DFT results

crystal & space group & case & theory & remark & result \\
\hline
clean Ru(0001) surface & - & reaction MoO2Cl2 → MoOCl2* + O* at a full inhibitor layer of butanethiol (bound by BuSH → C4H9S* + ½ H2; 5.7 per nm²), less one molecule per cell,, A = 1.57 nm², P = 10 Pa & transition-state theory on r2SCAN+rVV10 & not checked against measurements; from a constrained structure, not a true saddle; the adsorbed precursor is ionized, so this holds only at about one per cell; the inhibitors move aside, over an unknown barrier; the product can fall back, so it assumes a further step that takes 1 s; the top may be a constrained point on the way into the layer; with estimated vibrations & log10 of the net rate per site in s⁻¹, ignoring competing reactions (250 °C) 1.2; log10 of the net rate per site in s⁻¹, ignoring competing reactions (400 °C) 0.7; log10 of the net rate per site in s⁻¹, ignoring competing reactions (550 °C) -1.4 \\
pristine (001) facet of m-HfO$_{2}$ & - & Cl atom (bonded to 2 Hf of the surface) of reacted TiCl4 (split into Cl3Ti (on Hf and O) and Cl (on Hf)), at a coverage of 0.95/nm² & PBEsol ΔSCF on r2SCAN+rVV10 geometries & not checked against measurements; the surface is metastable, as it has a lower form; other products may be lower & core-level Cl 2p3/2 binding-energy shift (relative to Cl bonded to Ti in gaseous TiCl4) -2.24 eV \\
(0001)-oriented wurtzite-phase ZnO, surface-hydroxylated to 5.6 bridging OH groups/nm² & - & surface Zn atom (bonded to 4 O; 1.3 Å below the adsorbate-free surface's top heavy atom; one of 2 alike) beside reacted EtOH (split into C2H5O (on Zn) and H (on O)), at a coverage of 0.92/nm² & HSE06 ΔSCF on r2SCAN+rVV10 geometries & the slab has an unscreened polarization field; the slab's own field lowers the top's lines by roughly 0.2 eV against the substrate's; its calibration, in a metal, may not carry over; other products may be lower & core-level Zn 2p3/2 binding energy (from the vacuum level of the adsorbate-free surface, calibrated to one measured line) 1024.77 eV \\
gaseous Ge(vinyl)4 & - & name: tetravinylgermane & binary-encounter-Bethe (BEB) theory on Hartree-Fock orbitals with an ωB97M-V threshold & not checked against measurements & total electron-impact ionization cross section at 10 eV 0.139 Å²; total electron-impact ionization cross section at 12 eV 1.40 Å²; total electron-impact ionization cross section at 15 eV 4.02 Å²; total electron-impact ionization cross section at 20 eV 8.79 Å²; total electron-impact ionization cross section at 30 eV 16.0 Å²; total electron-impact ionization cross section at 50 eV 21.7 Å² \\
clean Mo(110) surface & - & full inhibitor layer of 3-hexyne (bound by hexyne → C6H9* + ½ H2), 3.3 molecules per nm² in a 1.54 nm² surface cell & RPBE//r2SCAN+rVV10 & r2SCAN+rVV10 missed its lab check on layers' densities and losses & mean reaction energy per molecule -1.20 eV; reaction energy of putting back the most weakly held molecule 0.04 eV \\
rutile TiO$_{2}$ with 6 Ti replaced by Ge in a supercell of 8 formula units & - & one quasi-random cell, stress-free, space group Imm2, the ideal rutile cell's axes a ≤ b, single domain at 0 K and fixed strain & DFT (LDA) & the same calculation in r2SCAN+rVV10 missed its lab check; a very soft mode makes the permittivity uncertain along one axis; functionals disagree over twofold along one direction; undoped rutile TiO2 comes out much too soft & lowest principal static permittivity 17.8; middle principal static permittivity 27.3; highest principal static permittivity 119 \\
second transition state in the aqueous cleavage of the Ge-Ge bond of Ge(GeH3)(OH)2-GeH3 (a cluster model of germanium) by HF & - & 3 further explicit waters, etchant at 1 mol/L, associative path; at this point: Ge-Ge breaks & ωB97M-V/SMD//B3LYP-D4 & - & Ge-Ge Wiberg bond order (bond to the leaving group) 0.07; intrinsic atomic orbital charge on the central Ge 1.37 e; intrinsic atomic orbital charge on the leaving Ge -0.38 e \\
Si$_{2}$H$_{6}$* on TiSi$_{2}$(131) (C54 phase, Si/Ti termination, cell with a < b < c) & - & - & rev-vdW-DF2 & - & shortest bond from adsorbate Si to surface Ti 2.66 Å; shortest bond from adsorbate Si to surface Si 2.90 Å; shortest bond from adsorbate H to surface Ti 1.86 Å; longest Si-H bond length within the adsorbate 1.70 Å; Si-Si bond length within the adsorbate 2.40 Å \\
HfO$_{2}$/GaN(0001) interface & - & O atom (bonded to 4 Hf at 2.16 to 2.28 Å; 1.6 Å into the amorphous HfO2 from the interface at the N face (000-1) of GaN) in a stack & r2SCAN ΔSCF on HSE06 geometries & atoms' shifts narrowly missed their lab check; one small model of the interface & core-level O 1s binding-energy shift (relative to the mean line inside the amorphous HfO2) 0.46 eV \\
splitting of a free AgCl(PH$_{3}$) molecule into neutral Ag(PH$_{3}$) and Cl fragments & - & - & ωB97M-V//ωB97X-D3(BJ) & not checked against measurements & bond dissociation energy at 0 K 4.39 eV \\
gallium zinc oxide (amorphous, 2 Ga per 1 Zn) & - & O atom (neighbours Ga at 1.83 Å (which has 4 O), Ga at 1.83 Å (3 O), Zn at 2.06 Å (5 O); 3.17 Å from the defect) at an O vacancy (charge +1; the missing O was bonded to 3 Ga; nearest metals Ga at 1.9 Å, Ga at 2.1 Å, Ga at 2.4 Å, Ga at 2.8 Å and Zn at 3.1 Å) & DFT-r2SCAN & not checked against measurements; a learned potential made the glass; this form is never the stable one in HSE06 & isotropic ¹⁷O hyperfine coupling -40.7 MHz; principal ¹⁷O hyperfine value (smallest in size) -30.7 MHz; principal ¹⁷O hyperfine value (middle in size) -31.0 MHz; principal ¹⁷O hyperfine value (largest in size) -60.4 MHz \\
HfZrO$_{4}$ (HZO) & Pc & N incorporated on the O sublattice (NO), polar orthorhombic phase, Hf and Zr in alternate (001) planes, charge +2, spin 1/2, on the O site with 2 Hf and 1 Zr at a mean 2.11 Å, about C1 symmetry, nucleus: Zr with 6 O at 2.05 to 2.23 Å and 1 N at 2.22 Å, 2.22 Å from the atom with the most spin & DD-PBE0 on HSE06 geometries & - & quadrupole coupling eQVzz/h of ⁹¹Zr 24.9 MHz; net spin on the atom (in its Voronoi cell) -0.008 electrons \\
gas-phase dissociation IrMeCl2⁻ → IrMeCl⁻ (rearranged) + Cl & - & - & ωB97M-V//ωB97X-D3(BJ) & not checked against measurements; unsure, as CCSD(T) disagrees; a ground state's spin is unsure & dissociation energy at 0 K 4.15 eV \\
gaseous MoO(Me-amd)2 & - & name: bis(N,N'-dimethylacetamidinato)oxomolybdenum & binary-encounter-Bethe (BEB) theory on Hartree-Fock orbitals with an ωB97M-V threshold & not checked against measurements; Hartree-Fock's electronic state may differ from DFT's & total electron-impact ionization cross section at 8 eV 0.625 Å²; total electron-impact ionization cross section at 10 eV 1.46 Å²; total electron-impact ionization cross section at 12 eV 2.54 Å²; total electron-impact ionization cross section at 15 eV 5.17 Å²; total electron-impact ionization cross section at 20 eV 11.7 Å²; total electron-impact ionization cross section at 30 eV 22.2 Å² \\
defective WZ ZnO with an uncompensated vacancy fraction of 6.25% on the O sublattice & - & unstrained Zn$_{48}$O$_{45}$ supercell & r2SCAN+rVV10 & - & volume per cation site 22.68 Å³; c/a ratio 1.608; mean internal parameter u 0.3827 \\
amorphous In$_{2}$O$_{3}$ & - & In atom (bonded to 5 O at 2.03 to 2.24 Å), defect-free, melt-quenched sample 2 & LAK on r2SCAN geometries & such values missed their lab check, which had only other elements; a learned potential made the glass & quadrupole coupling C_Q of ¹¹⁵In -172 MHz \\